[PBEsol] Hf₀.₅Zr₀.₅O₂ in the monoclinic P21/c phase with cation-site fractions of 6.25% Al and 6.25% Y and a compensating O-site vacancy fraction of 3.12%, relaxed lattice parameters and positions (zero stress), one Hf₁₄Zr₁₄Al₂Y₂O₆₂ SQS, no configurational averaging (remark: not checked against measurements): smallest pseudocubic lattice constant = 5.143 Å, bpc (apc ≤ bpc ≤ cpc) = 5.177 Å, longest pseudocubic lattice constant = 5.281 Å
[r²SCAN+rVV10] antipolar Pbca-Hf₀.₅Zr₀.₅O₂ with 6.25% of the host cations replaced by nickel and 3.12% of the oxygen sites left vacant to compensate, relaxed lattice parameters and positions (zero stress), one Hf₁₅Zr₁₅Ni₂O₆₂ SQS, no configurational averaging (remark: not checked against measurements): smallest pseudocubic lattice constant = 5.004 Å, bpc (apc ≤ bpc ≤ cpc) = 5.081 Å, longest pseudocubic lattice constant = 5.219 Å
[PBEsol] m-ZrO₂ (space group P21/c) with substitutional La at 6.25% of cation sites and F at 3.12% of anion sites, relaxed lattice parameters and positions (zero stress), one Zr₃₀La₂O₆₂F₂ SQS, no configurational averaging (remark: not checked against measurements): smallest pseudocubic lattice constant = 5.177 Å, bpc (apc ≤ bpc ≤ cpc) = 5.246 Å, longest pseudocubic lattice constant = 5.326 Å
[r²SCAN] m-Hf₀.₅Zr₀.₅O₂ (P21/c), film constrained in plane to the (011) net of the polar phase, biaxially strained by +2%, own lowest-energy orientation, alloy modeled by one Hf₁₆Zr₁₆O₆₄ SQS (remark: not checked against measurements): smallest pseudocubic lattice constant = 4.923 Å, bpc (apc ≤ bpc ≤ cpc) = 5.053 Å, longest pseudocubic lattice constant = 5.372 Å
[r²SCAN+rVV10] antipolar Pbca-Hf₀.₅Zr₀.₅O₂ with 6.25% of the host cations replaced by gallium and 1.56% of the oxygen sites left vacant to compensate, relaxed lattice parameters and positions (zero stress), one Hf₁₅Zr₁₅Ga₂O₆₃ SQS, no configurational averaging (remark: not checked against measurements): smallest pseudocubic lattice constant = 5.003 Å, bpc (apc ≤ bpc ≤ cpc) = 5.065 Å, longest pseudocubic lattice constant = 5.219 Å
[LDA] monoclinic (P21/c) Hf0.5Zr0.5O2 with Lu on 12.5% of the cation sites and Nb on 12.5% of the cation sites, stress-free, one quasi-random Hf12Zr12Lu4Nb4O64 cell (remark: not checked against measurements): smallest pseudocubic lattice constant = 5.065 Å, bpc (apc ≤ bpc ≤ cpc) = 5.167 Å, longest pseudocubic lattice constant = 5.221 Å
[HSE06] m-Hf₀.₅Zr₀.₅O₂ (space group P21/c) with substitutional Y at 3.12% of cation sites and H at 1.56% of anion sites, relaxed lattice parameters and positions (zero stress), one Zr₁₆Hf₁₅YO₆₃H SQS, no configurational averaging (remark: not checked against measurements): smallest pseudocubic lattice constant = 5.148 Å, bpc (apc ≤ bpc ≤ cpc) = 5.188 Å, longest pseudocubic lattice constant = 5.320 Å
[PBEsol] Si-doped monoclinic ZrO₂ (P21/c) with 6.25% of cation sites substituted, film constrained in plane to the (111) net of the polar phase, biaxially strained by +2%, own lowest-energy orientation, alloy modeled by one Zr₃₀Si₂O₆₄ SQS (remark: not checked against measurements): smallest pseudocubic lattice constant = 4.962 Å, bpc (apc ≤ bpc ≤ cpc) = 5.170 Å, longest pseudocubic lattice constant = 5.278 Å